[r²SCAN+rVV10] LuPd (110)/Sr2GeSe4 (010) (remark: this method failed a lab check: work of separation): ideal work of separation = 1.61 J/m²
[r²SCAN+rVV10] Pm-3m LaZn(111) on P63/mmc Sc2O2S(0001): shortest nearest-neighbor distance across the interface = 2.07 Å, interface dipole (ID) = 0.26 eV
[r²SCAN+rVV10 with HSE06 band edges] CaSO4 (010)/LaP (100): VBO (film relative to the substrate) = -5.11 eV, CBO (film relative to the substrate) = 3.03 eV
[r²SCAN+rVV10] Ag3AsS4 (110)/triclinic HfZrO4 (101) [baddeleyite (-101)]: ideal work of separation = 0.62 J/m², shortest nearest-neighbor distance across the interface = 2.18 Å, interface dipole (ID) = 0.18 eV
[HSE06 + spin-orbit coupling] In0.6875Al0.3125Sb/InAs0.3125Sb0.6875 heterojunction on a (001) InAs0.3125Sb0.6875 substrate (remark: a layer has next to no gap): CBO (second layer relative to the first layer) = -0.704 eV, VBO (first layer relative to the second layer) = -0.005 eV, calculated bandgap of the first layer = 0.646 eV, calculated bandgap of the second layer = -0.062 eV
[r2SCAN] 6H-SiC (0001)/Ti3AlC2 interface: interfacial energy γ = -1.74 J/m²
[r²SCAN with HSE06 band edges] SiGe (100)/ScPt3 interface (remark: this method failed its lab check): electron Schottky barrier = 0.65 eV, hole Schottky barrier = 0.38 eV
[r²SCAN+rVV10 with HSE06 band edges] Ta2N (10-10) deposited on Na2PtO2 (011) (remark: this method failed a lab check: a barrier's change between two metals on one substrate): electron Schottky barrier = 0.84 eV, hole Schottky barrier = 2.35 eV
[r²SCAN with HSE06 band edges] GaAs (100)/K interface (remark: this method failed a lab check: a barrier's change between two contacts on one III–V crystal; this method failed a lab check: a barrier's change between two nitrides or other such compounds on Si or Ge): electron Schottky barrier = 0.69 eV, hole Schottky barrier = 0.53 eV
[r2SCAN] Tl3W in contact with amorphous HfSiO4 (remark: a learned potential made the glass; this method failed a lab check: effective work function on HfO₂): effective work function (EWF) = 4.005 eV
[r2SCAN] AlN (0001)/NbO interface: interfacial energy γ = -1.17 J/m²
[r²SCAN with HSE06 band edges] GaAs (110)/Hf2Ga3 interface (remark: this method failed its lab check): electron Schottky barrier = 0.45 eV, hole Schottky barrier = 0.78 eV
[r²SCAN+rVV10] Ni3Se2 (10-11)/ZrSi2 (010): ideal work of separation = 2.34 J/m², shortest nearest-neighbor distance across the interface = 2.25 Å
[r²SCAN+rVV10 with HSE06 band edges] NbIr (100) deposited on Ga2AsP (100) [zincblende (110)] (remark: this method failed a lab check: a barrier's change between two metals on one substrate): electron Schottky barrier = 1.02 eV, hole Schottky barrier = 0.74 eV
[r2SCAN] crystalline Ti3TaC4 on amorphous ZrO2 with 4.5 O/nm² between them (remark: a learned potential made the glass): Φ_m,vac (separated metal slab) = 5.033 eV
[r²SCAN+rVV10] HgCdO2 (11-1)/AlF3 (01-12): ideal work of separation = 0.79 J/m², shortest nearest-neighbor distance across the interface = 1.84 Å, interface dipole (ID) = -2.60 eV